We ran r2SCAN ΔSCF on r2SCAN+rVV10 geometries on a surface O atom (bonded to H and Zn, and to O of the adsorbate; donating an H bond to O; 0.5 Å above the adsorbate-free surface's top heavy atom) beside adsorbed atomic O on hydroxylated wurtzite ZnO(0001) surface with 5.6 OH per nm² in bridge sites (coverage 0.92 per nm²) (remark: the slab has an unscreened polarization field; a bond of the surface opens; less sure, as electrons probably drifted into a level that the hole pulls down) and found that its final-state term of ΔE_B(O 1s) relative to the substrate peak is 0.78 eV.
We ran r2SCAN on a Zn atom (bonded to 4 O; 3.10 Å from the defect) at interstitial H (charge +1; as a hydroxyl; nearest metals Ga at 2.4 Å, Zn at 2.5 Å, Ga at 2.6 Å, Zn at 3.1 Å and Zn at 3.1 Å) in amorphous gallium zinc oxide with an atomic Ga:Zn ratio of 1:1 (remark: such values missed their lab check; a learned potential made the glass; includes a lasting rearrangement of the glass) and found that its ⁶⁷Zn quadrupole coupling C_Q (eQV_zz/h) is 30.5 MHz and its asymmetry parameter of the nuclear quadrupole interaction is 0.40.